Calculated properties

Q: What does optB88-vdW give for the (110) facet of full-Heusler TiRu<sub>2</sub>Si (6.3 Å film)?
A: The work function is 4.67 eV.

Task: estimate the SG4 result for the (001) surface of ZrBi in P4/nmm (18.8 Å film).
Answer: work function 4.35 eV

Q: What does hybrid DFT (HSE06) give for the (11-20) surface of InGaTe in P3m1 (6.2 Å film)?
A: The work function is 3.73 eV.

Q: What does r2SCAN+rVV10 give for Sb incorporated on the Te sublattice in a sheet of WSTe (1 in 12) (remark: doubtful)?
A: The work function is 5.13 eV.

Q: What does DFT (LDA) give for the (010) surface of AuCu4 in Immm (5.3 Å film)?
A: The work function is 4.63 eV.

Task: estimate the DFT-PBEsol result for the (100) facet of Ga<sub>4</sub>AlSb<sub>5</sub> in I-4m2, no. 119 (6.5 Å film) (remark: doubtful).
Answer: work function 4.67 eV

Task: estimate the DFT (r2SCAN) result for the (10-10) facet of NbNi<sub>3</sub> in P6<sub>3</sub>/mmc, no. 194 (8.8 Å film).
Answer: work function 4.49 eV

Task: estimate the AM05 result for the (100) facet of SrLa<sub>4</sub>Te<sub>5</sub> in I4/mmm, no. 139 (4.5 Å film).
Answer: work function 2.47 eV

Task: estimate the hybrid DFT (HSE06) result for the (11-20) facet of Hf<sub>2</sub>InN in R3m, no. 160 (8.0 Å film).
Answer: work function 3.43 eV

Task: estimate the r2SCAN+SOC result for the (110) surface of Hf2ZrC3 in I4/mmm (9.3 Å film).
Answer: work function 3.97 eV

Task: estimate the hybrid DFT (HSE06) result for the (110) facet of half-Heusler ZrPdGe (6.5 Å film) (remark: doubtful).
Answer: work function 4.01 eV

Task: estimate the DFT (r2SCAN) result for the (10-11) facet of AlB2-type scandium diboride (12.8 Å film).
Answer: work function 3.75 eV
When ScB2 (P6/mmm) is measured, the work function is 2.8 eV (Richardson value, stabilized emission, A = 4.6 A/cm2/K2, thermionic emission).

Q: What does DFT-PBEsol give for the (100) facet of tetragonal strontium iron molybdenum oxide in I4/m, no. 87 (5.5 Å film)?
A: The work function is 3.03 eV.

Q: What does r2SCAN+rVV10 give for the (001) facet of SrLaAu<sub>3</sub> in Cmcm, no. 63 (9.1 Å film)?
A: The work function is 3.24 eV.

Q: What does r2SCAN+D4 give for the (11-20) facet of Al<sub>2</sub>PAs in R-3m, no. 166 (5.4 Å film)?
A: The work function is 4.62 eV.

Q: What does hybrid DFT (HSE06) give for the (11-20) facet of kotulskite (palladium monotelluride) (6.2 Å film) (remark: doubtful)?
A: The work function is 4.81 eV.